DFT results

* gas-phase ligand-exchange TS for NbCl5 + AlH(CH3)2 → NbHCl4 + Al(CH3)2Cl, singlet path, step 2 of 2: ωB97X-D3(BJ) modulus of the imaginary frequency ω‡ 104 cm⁻¹, internuclear distance R(Nb–Al) of the additional bond between the two reactant fragments 3.18 Å, Mayer bond order (MBO) of the additional Nb–Al bond linking the reactants 0.15, internuclear distance R(Cl–Al) of the additional bond between the two reactant fragments 2.81 Å, Mayer bond order (MBO) of the additional Cl–Al bond linking the reactants 0.19, q_Hirshfeld (first reactant fragment) 0.01 e
* transition state of the gas-phase reaction Zr(N(CH3)2)4 + Si(NH2)4 → Zr(NHSi(NH2)3)(N(CH3)2)3 + HN(CH3)2, singlet path; second reactant: a molecular model of an amino group; surface modeled: silicon nitride: ωB97X-D3(BJ) (remark: another of the model's groups binds in the highest saddle, which may lie too low) modulus of the imaginary frequency ω‡ 1074 cm⁻¹, internuclear distance R(Zr–N) of the additional bond between the two reactant fragments 2.45 Å, Mayer bond order (MBO) of the additional Zr–N bond linking the reactants 0.37, q_Hirshfeld (first reactant fragment) -0.14 e
* the transition state of the gas-phase ligand exchange Pt(MeCp)(CH3)3 + SiH3N(CH3)2 → Pt(N(CH3)2)(MeCp)(CH3)2 + SiH3CH3, singlet path: ωB97X-D3(BJ) modulus of the imaginary frequency ω‡ 123 cm⁻¹, internuclear distance R(Pt–Si) of the additional bond between the two reactant fragments 2.74 Å, Mayer bond order (MBO) of the additional Pt–Si bond linking the reactants 0.19, q_Hirshfeld (first reactant fragment) 0.17 e
* the transition state of the gas-phase addition WO2Cl2 + HI → WO(OH)Cl2I, singlet path: ωB97X-D3(BJ) modulus of the imaginary frequency ω‡ 1156 cm⁻¹, q_Hirshfeld (first reactant fragment) 0.08 e
* the transition state of the gas-phase protolysis Rh(CH2CHCH2)3 + HCOOH → Rh(CH2CHCH2)2(HCOO) + CH3CHCH2, singlet path: ωB97X-D3(BJ) modulus of the imaginary frequency ω‡ 1292 cm⁻¹, q_Hirshfeld (first reactant fragment) 0.12 e
* transition state of the gas-phase reaction Ru(C2H5)Cp(CO)2 + SiH(NH2)3 → RuHCp(CO)2 + Si(NH2)3(CH2CH3), singlet path; second reactant: a molecular model of a hydride on nitride; surface modeled: silicon nitride: ωB97X-D3(BJ) modulus of the imaginary frequency ω‡ 106 cm⁻¹, internuclear distance R(Ru–Si) of the additional bond between the two reactant fragments 2.49 Å, Mayer bond order (MBO) of the additional Ru–Si bond linking the reactants 0.53, q_Hirshfeld (first reactant fragment) -0.04 e
* first-order saddle point on the gas-phase potential energy surface for SiCl(CH3)3 + Si(OH)2(OSiH3)2 → Si(CH3)3(OSi(OH)(OSiH3)2) + HCl, singlet path; second reactant: a molecular model of a geminal silanol; surface modeled: silica: ωB97X-D3(BJ) modulus of the imaginary frequency ω‡ 166 cm⁻¹, q_Hirshfeld (first reactant fragment) -0.13 e
* TiBr4 + SiHCl3 → Ti(SiCl3)Br3 + HBr silylation transition state in the gas phase, singlet path: ωB97X-D3(BJ) modulus of the imaginary frequency ω‡ 643 cm⁻¹, q_Hirshfeld (first reactant fragment) 0.08 e